Calculated properties

Formula  Symmetry  Theory  Result
Mg3NiIr2  Cmmm  r2SCAN  shortest Mg–Ir bond length 2.62 Å; shortest Mg–Ni bond length 2.66 Å
CrNi3Pt4  I4/mmm  r2SCAN  d ln M/d ln V 1.80; bulk modulus (K) 215 GPa
Na2LiIrO4  P2/m  r²SCAN shifted to the HSE06 gap  calculated absorption onset relative to the band gap 0.32 eV; direct absorption onset at α = 10 μm⁻¹ 2.67 eV; optical absorption coefficient for vertical transitions at a wavelength of 589 nm 0.00 per μm; limiting efficiency of a 0.5-micrometre-thick solar cell based on the direct absorption spectrum 10.5 %
K2NaUSe4  P2/m  r²SCAN+rVV10  average electron effective mass 8.90 m_e
Ti5Fe6Al  Immm  r2SCAN  elastic constant C44 99.3 GPa; elastic constant C55 154 GPa; elastic constant C66 99.6 GPa
black dioptase (CuSiO3)  R-3  r2SCAN  largest local spin moment inside an integration sphere 0.67 Bohr magnetons
Mn3Co4Ge  I4/mmm  r2SCAN  mean Bader basin volume V_Bader of Mn 10.3 Å^3; mean Bader basin volume V_Bader of Co 11.9 Å^3; mean Bader basin volume V_Bader of Ge 13.2 Å^3
VPt2Au  P4/mmm  r2SCAN  mean Bader basin volume V_Bader of V 9.1 Å^3; mean Bader basin volume V_Bader of Pt 17.7 Å^3; mean Bader basin volume V_Bader of Au 17.0 Å^3
LiCa2BiSe4  P2/m  r²SCAN+rVV10  number of electrons in occupied 6s states per Bi atom 2.0; VBM-referenced center of mass of the occupied Bi 6s partial DOS -9.99 eV; number of electrons in occupied 6p states per Bi atom 2.2; number of electrons in occupied 4p states per Se atom 5.1; VBM-referenced center of mass of the occupied Se 4p partial DOS -1.60 eV
La7Ni16  I-42m  r2SCAN  average Bader charge of La 1.22 e; average Bader charge of Ni -0.53 e
C12H10Br2O6  P21/c  r²SCAN+rVV10  formation energy relative to the convex hull 297 meV per atom; cohesive energy Ec 4.87 eV per atom; crystal density 2.01 g/cm^3
ZrTeS  C2/m  r²SCAN+rVV10  bulk modulus divided by modulus of rigidity 1.54; longitudinal elastic wave velocity (vl) 3.31 km/s; vt 1.95 km/s; average sound velocity 2.16 km/s; θD 214 K; amorphous limit of the lattice thermal conductivity 0.44 W m-1 K-1